Task: estimate the r2SCAN+rVV10 result for In$_{2}$Cr$_{3}$O$_{8}$ (C2/m).
Answer: formation enthalpy -2.2 eV atom⁻¹

Q: What does the study of a defect in HSE06 (in r2SCAN+rVV10's lattice) give for an Au interstitial in CsPrSe$_{2}$ (R$\bar{3}$m) (remark: 4f levels left out)?
A: The donor level below the CBM (HSE06) is 0.33 eV, the defect acceptor ionization energy E$_{A}$ − E$_{V}$ calculated with HSE06 is 2.29 eV and the deepest defect energy level above the VBM or below the CBM, whichever is closer (DFT-HSE06) is 0.33 eV.

Q: What does r²SCAN give for the (11-20) surface of Mg2RhZn3 (R-3m)?
A: The surface energy γ is 1.3 J m-2.

Task: estimate the HSE06 result for thallium zinc phosphate (P2$_{1}$).
Answer: calculated E$_{g}$^dir 5.20 eV

Q: What does r²SCAN give for Sn8Ge15VO48 (P1)?
A: The formation enthalpy is -1.8 eV atom⁻¹.

Q: What does r2SCAN+rVV10 give for TlSn$_{4}$S$_{8}$ (C2/m)?
A: The formation enthalpy is -0.5 eV atom⁻¹.

Task: estimate the r²SCAN result for Nd$_{2}$Ni$_{5}$Rh$_{5}$ (Pmmm).
Answer: ρ$_{calc}$ 9.89 g/cc, decomposition energy ΔE$_{d}$ (compound minus competing phases) 12 meV per atom and electronic density of states at the Fermi level N(E$_{F}$) 0.93 per eV per atom

Task: estimate the r²SCAN result for CaRh$_{2}$Si (P6$_{3}$/mmc).
Answer: mean atomic volume 17 Å³/atom

Q: What does the study of doping limits (r2SCAN+rVV10, against HSE06's band edges) give for CsAgZrTe$_{3}$ (P2$_{1}$/m)?
A: The n-type doping limit below the CBM is -0.28 eV, the p-type Fermi level limit above E$_{v}$ is -0.57 eV and the lower of the n-type and p-type doping limits is -0.57 eV.

Q: What does r²SCAN give for Ho$_{2}$C$_{2}$Se (C2/c)?
A: The mean atomic volume is 18 Å³/atom.

Task: estimate the HSE06+D3 result for Y$_{2}$CI$_{2}$ (R$\bar{3}$m).
Answer: mean atomic volume 26 Å³/atom

Task: estimate the r2SCAN+rVV10 result for Cd$_{2}$GeSiP$_{4}$ (I$\bar{4}$).
Answer: calculated E$_{g}$^dir 1.61 eV

Q: What does HSE06 give for Rb$_{2}$TiAs$_{2}$O$_{8}$ (Pnma)?
A: The calculated band gap is 5.7 eV.

Task: estimate the r²SCAN result for an Al interstitial in orthorhombic magnesium tin nitride (remark: may include the filling of a band).
Answer: single-Al insertion potential -1.02 V

Q: What does r²SCAN give for HgZn2O3 (Fdd2)?
A: The calculated band gap is 0.0 eV.

Q: What does r2SCAN+U give for beta′-lithium nickel phosphate?
A: The formation enthalpy is -2.3 eV atom⁻¹.

Task: estimate the r2SCAN+rVV10 result for LiIn$_{5}$Te$_{8}$ (P$\bar{4}$2m).
Answer: magnetic moment per atom 0.0 μB/atom

Q: What does r²SCAN give for CaMgS2 (R-3m)?
A: The mean atomic volume is 20 Å³/atom.

Task: estimate the HSE06 result for Na2HgSiTe4 (I-42m).
Answer: calculated E$_{g}$^dir 0.87 eV and bandgap calculated with spin–orbit coupling (SOC) 0.74 eV

Q: What does HSE06 give for LaSbS$_{3}$ (P2$_{1}$/c)?
A: The calculated E$_{g}$^dir is 2.51 eV and the bandgap calculated with spin–orbit coupling (SOC) is 2.24 eV.

Task: estimate the HSE06 result for SnIrS (P2$_{1}$/c).
Answer: calculated E$_{g}$^dir 1.46 eV and bandgap calculated with spin–orbit coupling (SOC) 0.92 eV

Q: What does r²SCAN give for La5Th3N8 (R-3m)?
A: The mean atomic volume is 18 Å³/atom.

Task: estimate the r2SCAN0 result for Ba$_{16}$O$_{15}$Cl (Im$\bar{3}$m).
Answer: formation enthalpy -2.7 eV atom⁻¹

Task: estimate the PBEsol result for dizirconium silicide (I4/mcm).
Answer: ρ$_{calc}$ 6.18 g/cc, decomposition energy ΔE$_{d}$ (compound minus competing phases) -39 meV per atom and electronic density of states at the Fermi level N(E$_{F}$) 0.51 per eV per atom
As measured, it has a density of 5.99 g/cm³.